Calculated properties

When F_O in amorphous In-Ga-Zn-O (In:Ga:Zn = 4:1:1) (at an O site originally bonded to Ga at 2.00 Å, Zn at 2.07 Å, In at 2.27 Å, In at 2.30 Å, Fermi level at the conduction band minimum, against ½F2 and ½O2) is calculated with HISS (remark: a learned potential made the glass; not checked against measurements; one site in one model), the formation energy of the defect in the +1 charge state is -1.42 eV.
When one extra H2O molecule (intact or dissociated into two OH groups) in amorphous In-Ga-Zn-O (In:Ga:Zn = 4:2:3) (at a site beside a void where it rests at charge 0 as two hydroxyls, with O bonded to Zn at 1.93 Å, Ga at 1.96 Å, and O bonded to Ga at 1.92 Å, Zn at 1.97 Å, In at 2.44 Å, Fermi level at the conduction band minimum, against water vapour) is calculated with HSE06 (relaxed in HSE06) (remark: a learned potential made the glass; not checked against measurements, and a related check on crystals missed; without dispersion; one site in one model), the formation energy of the defect in the 0 charge state is -0.98 eV.
We ran RPBE//rev-vdW-DF2 on Zr(CH3NCH2) adsorbed on Si-terminated ZrSi2(021) (axes c < a < b) (remark: the same calculation in rev-vdW-DF2 missed its lab check) and found that its formation energy referenced to solid Zr and gas-phase CH4, NH3 and H2 is 1.54 eV.
When F on O's site in amorphous In-Ga-Zn oxide (In:Ga:Zn = 1:1:2) (at an O site originally bonded to Zn at 1.92 Å, Zn at 1.95 Å, In at 2.11 Å, Fermi level at the conduction band minimum, against ½F2 and ½O2) is calculated with HSE06 (relaxed in HSE06) (remark: a learned potential made the glass; not checked against measurements; one site in one model), the formation energy of the defect in the +1 charge state is -0.97 eV.
When Al(Me-amd)(CH3) surface species on Al/Ni-terminated NiAl(110) (Me-amd: N,N'-dimethylacetamidinate) is calculated with RPBE//rev-vdW-DF2 (remark: the same calculation in rev-vdW-DF2 missed its lab check), the formation energy referenced to solid Al and gas-phase CH4, NH3 and H2 is 4.72 eV.
When Rh(111) with adsorbed SiH2Cl is calculated with optB88-vdW//rev-vdW-DF2 (remark: the same calculation in rev-vdW-DF2 missed its lab check; some starts fell apart, so it may be short-lived), the ΔEf (vs. SiH4(g), HCl(g), H2(g)) is -2.28 eV.
When N on O's site in amorphous In-Ga-Zn oxide (In:Ga:Zn = 1:2:1) (at an O site originally bonded to Ga at 1.84 Å, Zn at 1.88 Å, Ga at 1.88 Å, Fermi level at the conduction band minimum, against ½N2 and ½O2) is calculated with HISS (remark: a learned potential made the glass; not checked against measurements, and a related check on crystals missed; one site in one model; may include the glass's own relaxation), the formation energy of the defect in the +1 charge state is 5.13 eV and the formation energy of the defect in the -1 charge state is 3.30 eV.
We ran DFT-r2SCAN on an O vacancy near the interface of HfSiO4 on Si(001) (5.7 Å into the amorphous HfSiO4 from interface 2, the lower (001) face of Si against HfSiO4, at a site bonded to 2 Si, Fermi level at the VBM of Si, against O2 molecules) (remark: one site in one model; not converged with the cell's size; a lower structure may be missing; not checked against measurements) and found that its formation energy, charge state +2 is 5.80 eV.
We ran rev-vdW-DF2 on RuO(Me-amd) adsorbed on Ru(0001) (Me-amd: N,N'-dimethylacetamidinate) (remark: this method missed its lab check) and found that its energy of formation from Ru(s), CH4(g), NH3(g), H2O(g) and H2(g) is 3.63 eV.
We ran rev-vdW-DF2 on Mo((CH3)3CN)2(CH3NCH2)(N(CH3)2) adsorbed on Mo(321) (remark: this method missed its lab check; some starts fell apart, so it may be short-lived) and found that its formation energy referenced to solid Mo and gas-phase CH4, NH3 and H2 is 5.16 eV.
When adsorbed CH3CH(CH2)CH3 on the Al-terminated γ-TiAl(110) surface is calculated with RPBE//rev-vdW-DF2 (remark: the same calculation in rev-vdW-DF2 missed its lab check), the formation energy w.r.t. CH4(g) + H2(g) is 3.35 eV.
We ran rev-vdW-DF2 on W(110) with adsorbed CH3CH2CH2C (remark: this method missed its lab check) and found that its formation energy w.r.t. CH4(g) + H2(g) is 1.49 eV.